rMS-RPBEl run on VNi2Al (Fm-3m) finished: formation enthalpy = -0.43 eV/atom
GGA-PBEsol run on AlNiO3 (R3c) (remark: without LO-TO splitting) finished: highest phonon wavenumber at q = 0 (without LO–TO splitting) = 673 cm^-1
rVV10 run on C10H8Br2F2N2Pd (P-1), at 0.5 GPa (remark: doubtful) finished: harmonic average of the effective mass of holes over crystal directions = 2.736 mₑ
r²SCAN run on Ba2AcLaO4I2 (Cm) finished: formation enthalpy = -3.15 eV/atom
r2SCAN+rVV10+SOC run on C18H14O2Se2 (No. 2), +1.5% biaxial strain in (010), no Poisson relaxation (remark: doubtful) finished: harmonic average of the effective mass of holes over crystal directions = 1.610 mₑ
mBEEF run on Pd3 Se7 Te1 Ti1 (No. 8) (remark: doubtful: it includes the strain energy of another functional's geometry) finished: formation enthalpy = -0.44 eV/atom
HSE run on Ni2 Ru1 Si5 Ti2 (No. 123) (remark: doubtful: it includes the strain energy of another functional's geometry) finished: formation enthalpy = -0.49 eV/atom
r²SCAN run on Ga3AlP2SbAs (P1), at 2 GPa finished: harmonic average of the effective mass of holes over crystal directions = 0.206 mₑ
HSE run on TiRuRhTl (F-43m), on the lattice of TiRuRhAl finished: density of states within about 0.2 eV of the Fermi energy = 0.081 states/eV per atom
GGA-PBEsol run on La5P4Sb (C2/m), +0.5% biaxial strain in the (001) plane finished: strain energy E_s = 0.546 meV per atom, avg. in-plane stress (+ = tension) = 0.685 GPa
PBEsol+DMFT run on N1 Ni1 V3 (No. 221) finished: long-time d-shell moment in the paramagnet (maximum over sites) = 0.339 Bohr magnetons, max. instantaneous d moment = 1.884 Bohr magnetons, quasiparticle mass enhancement factor m*/m_b = 1.557
G0W0+BSE run on Ca2 Mg1 O3 (No. 164) finished: E_b^exc of the direct-exciton ground state = 0.898 eV, refractive index n at 589 nm with electron-hole interaction = 1.852
PBEsol0 run on Be1 Cd3 S4 (No. 121), +2% [110] uniaxial strain, lateral dimensions fixed finished: computed direct gap E_g,dir = 3.135 eV
r²SCAN run on Li2MoO4 (lithium orthomolybdate) (No. 227) finished: effective mass of electrons = 2.34 mₑ
r²SCAN run on Na1 Rh1 S2 (No. 160) finished: computed VBM–CBM gap = 1.09 eV
MN15-L run on Y2ScInO6 (R-3) (remark: doubtful) finished: harmonic average of the effective mass of holes over crystal directions = 1.389 mₑ